Calculated properties

* W(110) with a (2×1) array of threefold-coordinated O adatoms at a coverage of 0.5 ML, tricarbonyl(trimethylenemethane)ruthenium adsorbed on a full inhibitor layer of aniline (bound by aniline → C6H6N* + ½ H2; 3.5 per nm²), 1.70 nm² supercell: transition-state theory on optB88-vdW//r²SCAN+rVV10 (remark: not checked against measurements; with estimated vibrations) log10 of the rate constant of molecular desorption in s⁻¹ (150 °C) 12.4
* bare ruthenium(0001), dicobalt hexacarbonyl tert-butylacetylene adsorbed on a full inhibitor layer of butanethiol (bound by BuSH → C4H9S* + ½ H2; 5.7 per nm²), 1.57 nm² supercell: transition-state theory on r²SCAN+rVV10 (remark: not checked against measurements; with estimated vibrations) log10 of the rate constant of molecular desorption in s⁻¹ (150 °C) 12.2
* bare TiN(100) surface, tricarbonyl(trimethylenemethane)ruthenium adsorbed on a full inhibitor layer of octylphosphonic acid (bound by OctPO3H2 → PC8H18O3* + ½ H2; 5.0 per nm²), 1.78 nm² supercell: transition-state theory on r²SCAN+rVV10 (remark: not checked against measurements; with estimated vibrations) log10 of the rate constant of molecular desorption in s⁻¹ (150 °C) 12.8
* a-SiO2 with an OH site density of 4.1 sites/nm², (cyclopentadienyl)tris(dimethylamido)zirconium adsorbed on a full inhibitor layer of (dimethylamino)trimethylsilane (bound by SiMe3(NMe2) + H* → SiC3H9* + C2H7N; 2.8 per nm²), less one molecule per cell,, 1.45 nm² supercell: transition-state theory on rev-vdW-DF2//r²SCAN+rVV10 (remark: not checked against measurements; one patch of a glass that a learned potential made; the slab has a lower form; with estimated vibrations) log10 of the rate constant of molecular desorption in s⁻¹ (150 °C) 12.0